Simulation summary

Task: estimate the PBE+D3(BJ) result for the (100) surface of orthorhombic Mg3SSeTe (Imm2, orthorhombic) (d_slab = 8.5 Å) (remark: doubtful: it includes the strain energy of another functional's geometry).
Answer: surface energy 0.6 J/m2

Task: estimate the PET-MAD-S 1.6 (machine-learned potential) result for the (11-20) surface of hexagonal Tl3Br2I (P-6m2, hexagonal) (d_slab = 4.5 Å).
Answer: surface energy 0.1 J/m2

Task: estimate the MACE-MPA-0 (machine-learned potential) result for the (101) surface of tetragonal Zr2Au (I4/mmm, tetragonal) (d_slab = 12.6 Å).
Answer: surface energy 1.7 J/m2

Task: estimate the PBE result for the (100) surface of FeCoNi (I4mm) (6.2 Å film).
Answer: surface energy 2.3 J/m2

Q: What does MACE-MPA-0 (machine-learned potential) give for the (10-10) surface of yuanjiangite (AuSn) (d_slab = 7.6 Å)?
A: The surface energy is 0.5 J/m2.

Task: estimate the PBEsol result for the (0001) surface of GaAlO3 (R-3) (17.7 Å film).
Answer: surface energy 1.1 J/m2

Q: What does r2SCAN give for the (11-20) surface of trigonal WSiC2 (P3m1, trigonal) (d_slab = 9.3 Å) (remark: doubtful: it includes the strain energy of another functional's geometry)?
A: The surface energy is 2.1 J/m2.

Q: What does Stillinger-Weber (force field) give for the (010) surface of monoclinic CdHg2Zn3Se6 (Cm, monoclinic) (d_slab = 19.0 Å)?
A: The surface energy is 0.7 J/m2.

Task: estimate the MACE-MPA-0 (machine-learned potential) result for the (110) surface of tetragonal NiCuAl (I4mm, tetragonal) (d_slab = 12.3 Å).
Answer: surface energy 1.4 J/m2

Task: estimate the PBE result for the (100) surface of orthorhombic indium monoantimonide (Imm2, orthorhombic) (d_slab = 16.8 Å) (remark: doubtful: it includes the strain energy of another functional's geometry).
Answer: surface energy 0.3 J/m2

Q: What does MACE-MPA-0 (machine-learned potential) give for the (001) surface of Fe2Mn (I4/mmm) (10.6 Å film)?
A: The surface energy is 2.8 J/m2.

Task: estimate the PBE result for the (11-20) surface of BaZrPI (R3m) (8.1 Å film) (remark: doubtful: it includes the strain energy of another functional's geometry).
Answer: surface energy 0.4 J/m2

Task: estimate the PET-OMAD-S (machine-learned potential) result for the (010) surface of orthorhombic ordered Ga0.6Al0.4As0.8Sb0.2 (Imm2, orthorhombic) (d_slab = 8.3 Å).
Answer: surface energy 0.6 J/m2

Q: What does optB88-vdW give for the (110) surface of rock salt zirconium(III) nitride (Fm-3m, cubic) (d_slab = 11.2 Å) (remark: doubtful: it includes the strain energy of another functional's geometry)?
A: The surface energy is 2.9 J/m2.

Task: estimate the PBE result for the (11-20) surface of rhombohedral GdInN2 (R-3m, rhombohedral) (d_slab = 5.2 Å).
Answer: surface energy 1.7 J/m2

Task: estimate the PBEsol result for the (010) surface of MnP-type palladium monogermanide (Pnma, orthorhombic) (d_slab = 5.3 Å).
Answer: surface energy 1.3 J/m2

Q: What does SCAN give for the (001) surface of α-cristobalite germanium(IV) oxide (d_slab = 18.0 Å) (remark: doubtful: it includes the strain energy of another functional's geometry)?
A: The surface energy is 1.7 J/m2.

Task: estimate the PBEsol result for the (11-20) surface of rhombohedral CaMgGe2Si2 (R3m, rhombohedral) (d_slab = 5.8 Å).
Answer: surface energy 0.9 J/m2

Q: What does PBEsol give for the (001) surface of trirutile-type magnesium ditantalate (d_slab = 9.2 Å)?
A: The surface energy is 2.1 J/m2.

Task: estimate the r2SCAN result for the (001) surface of tetragonal Zr3CN2 (I4/mmm, tetragonal) (d_slab = 13.8 Å) (remark: doubtful: it includes the strain energy of another functional's geometry).
Answer: surface energy 1.3 J/m2

Q: What does PET-OMat-S (machine-learned potential) give for the (11-20) surface of rhombohedral CuTaO3 (R-3c, rhombohedral) (d_slab = 5.2 Å)?
A: The surface energy is 0.7 J/m2.

Q: What does TPSS give for the (100) surface of orthorhombic ordered MgS0.2Se0.6Te0.2 (Imm2, orthorhombic) (d_slab = 8.6 Å) (remark: doubtful: it includes the strain energy of another functional's geometry)?
A: The surface energy is 0.4 J/m2.

Q: What does r2SCAN give for the (001) surface of orthorhombic ThPd (Pnma, orthorhombic) (d_slab = 14.5 Å)?
A: The surface energy is 1.4 J/m2.

Measurements on Al2O3 (phase not stated) find a mean surface energy of 0.905 J/m² (face).
Q: What does MACE-MPA-0 (machine-learned potential) give for the (100) surface of theta-aluminum(III) oxide (d_slab = 22.9 Å)?
A: The surface energy is 0.6 J/m2.